Simulation summary

Formula  Case  Method  Remark  Result
La,Al-codoped polar orthorhombic (Pca2_1) HfO2 with La on 6.25% and Al on 6.25% of the cation sites and compensating vacancies on 3.12% of the O sites  cell and ions relaxed to zero stress, single Hf28La2Al2O62 SQS cell, single-domain state, 1 along the long axis, 3 along P measured from the fluorite phase  r2SCAN+rVV10  not checked against measurements; the polar phase is strongly distorted  elastic constant C11 307 GPa; elastic constant C22 363 GPa; elastic constant C33 373 GPa; elastic constant C23 128 GPa; elastic constant C13 99 GPa; elastic constant C12 122 GPa
polar orthorhombic (Pca21) ZrO2 with Y on 12.5% of the cation sites and compensating vacancies on 3.12% of the O sites, with the dopants filling adjacent cation planes in turn, normal to the polar phase's c axis  stress-free, Zr28Y4O62 cell, single domain, axis 1 the long one and 3 along the polarization as counted from fluorite  DFT-PBEsol  not checked against measurements; the polar phase is strongly distorted  elastic constant C11 310 GPa; elastic constant C22 393 GPa; elastic constant C33 387 GPa; elastic constant C23 132 GPa; elastic constant C13 97 GPa; elastic constant C12 127 GPa
polar orthorhombic (Pca21) Hf0.5Zr0.5O2 with Ti on 6.25% of the cation sites  (001) film at +2% biaxial strain, one quasi-random Hf15Zr15Ti2O64 cell, single domain, axis 1 the long one and 3 along the polarization as counted from fluorite  DFT (r2SCAN)  not checked against measurements  elastic constant C11 153 GPa; elastic constant C22 357 GPa; elastic constant C33 350 GPa; elastic constant C23 106 GPa; elastic constant C13 36 GPa; elastic constant C12 40 GPa
Al0.75Sc0.25N (wurtzite), Hf content 6.25% of cation sites, compensating cation vacancies 2.08% of cation sites  (0001) film, ε_xx = ε_yy = +1%, single SQS cell (Al32Sc12Hf3N48), single ferroelectric domain  DFT-PBEsol  not checked against measurements  elastic constant C11 281 GPa; elastic constant C12 144 GPa; elastic constant C13 126 GPa; elastic constant C33 169 GPa; elastic constant C44 108 GPa
wurtzite-type AlN with lutetium substituted on 16.7% of the cation sites  (0001) film, ε_xx = ε_yy = -1%, single SQS cell (Al40Lu8N48), single ferroelectric domain  r2SCAN+rVV10  not checked against measurements  elastic constant C11 347 GPa; elastic constant C12 152 GPa; elastic constant C13 125 GPa; elastic constant C33 314 GPa; elastic constant C44 98 GPa
wurtzite AlN co-doped with Zn (12.5% of cation sites) and Si (12.5% of cation sites)  fully relaxed, single Al36Zn6Si6N48 SQS, single domain  hybrid DFT (HSE06)  not checked against measurements  elastic constant C11 388 GPa; elastic constant C12 137 GPa; elastic constant C13 108 GPa; elastic constant C33 378 GPa; elastic constant C44 113 GPa
wurtzite AlN co-doped with Mg (12.5% of cation sites) and Ti (12.5% of cation sites)  fully relaxed, single Al36Mg6Ti6N48 SQS, single domain  r2SCAN+rVV10  not checked against measurements  elastic constant C11 349 GPa; elastic constant C12 142 GPa; elastic constant C13 119 GPa; elastic constant C33 274 GPa; elastic constant C44 108 GPa
wurtzite-type GaN with scandium substituted on 8.33% of the cation sites  fully relaxed, single Ga44Sc4N48 SQS, single domain  r2SCAN+rVV10  not checked against measurements  elastic constant C11 339 GPa; elastic constant C12 139 GPa; elastic constant C13 109 GPa; elastic constant C33 353 GPa; elastic constant C44 90 GPa
polar orthorhombic (Pca21) Hf0.5Zr0.5O2 with Ca on 6.25% of the cation sites and compensating vacancies on 3.12% of the O sites  film orientation (111), biaxial strain +2%, alloy model: one Hf15Zr15Ca2O62 SQS, domain state: single, tensor axes: 1 = long axis, 3 = P direction from the fluorite reference  DFT (LDA)  not checked against measurements  elastic constant C11 320 GPa; elastic constant C22 373 GPa; elastic constant C33 378 GPa; elastic constant C23 127 GPa; elastic constant C13 106 GPa; elastic constant C12 131 GPa
polar orthorhombic (Pca21) Hf0.5Zr0.5O2 with Gd on 3.12% of the cation sites and Ta on 3.12% of the cation sites  stress-free, one quasi-random Hf15Zr15GdTaO64 cell, single domain, axis 1 the long one and 3 along the polarization as counted from fluorite  DFT (LDA)  not checked against measurements  elastic constant C11 408 GPa; elastic constant C22 402 GPa; elastic constant C33 379 GPa; elastic constant C23 136 GPa; elastic constant C13 130 GPa; elastic constant C12 167 GPa
wurtzite Al0.67Sc0.33N with Mg on 8.33% of the cation sites and Ti on 8.33% of the cation sites  stress-free, one quasi-random Al24Sc16Ti4Mg4N48 cell, single domain  r2SCAN+rVV10  not checked against measurements  elastic constant C11 289 GPa; elastic constant C12 154 GPa; elastic constant C13 136 GPa; elastic constant C33 145 GPa; elastic constant C44 105 GPa
polar Pca2₁ phase of ZrO2 with 6.25 cat.% Ca and 6.25 cat.% W  cell and ions relaxed to zero stress, single Zr28Ca2W2O64 SQS cell, single-domain state, 1 along the long axis, 3 along P measured from the fluorite phase  DFT (LDA)  not checked against measurements  elastic constant C11 372 GPa; elastic constant C22 372 GPa; elastic constant C33 353 GPa; elastic constant C23 128 GPa; elastic constant C13 122 GPa; elastic constant C12 153 GPa
wurtzite-type Al0.75Sc0.25N substituted with magnesium on 6.25% of the cation sites and compensating nitrogen vacancies on 2.08% of the nitrogen sites  fully relaxed, single Al33Sc12Mg3N47 SQS, single domain  r2SCAN+rVV10  not checked against measurements  elastic constant C11 301 GPa; elastic constant C12 143 GPa; elastic constant C13 121 GPa; elastic constant C33 219 GPa; elastic constant C44 98 GPa
wurtzite-type ZnO with magnesium substituted on 75% of the cation sites  fully relaxed, single Mg36Zn12O48 SQS, single domain  DFT (r2SCAN)  not checked against measurements  elastic constant C11 204 GPa; elastic constant C12 109 GPa; elastic constant C13 99 GPa; elastic constant C33 158 GPa; elastic constant C44 54 GPa
wurtzite-type GaN with lutetium substituted on 8.33% of the cation sites  (0001) film, ε_xx = ε_yy = -1%, single SQS cell (Ga44Lu4N48), single ferroelectric domain  r2SCAN+rVV10  not checked against measurements  elastic constant C11 344 GPa; elastic constant C12 149 GPa; elastic constant C13 114 GPa; elastic constant C33 363 GPa; elastic constant C44 85 GPa
polar orthorhombic (Pca21) ZrO2 with Ba on 6.25% of the cation sites and compensating vacancies on 3.12% of the O sites  film orientation (001), biaxial strain 0%, alloy model: one Zr30Ba2O62 SQS, domain state: single, tensor axes: 1 = long axis, 3 = P direction from the fluorite reference  DFT (LDA)  not checked against measurements  elastic constant C11 357 GPa; elastic constant C22 316 GPa; elastic constant C33 321 GPa; elastic constant C23 105 GPa; elastic constant C13 114 GPa; elastic constant C12 140 GPa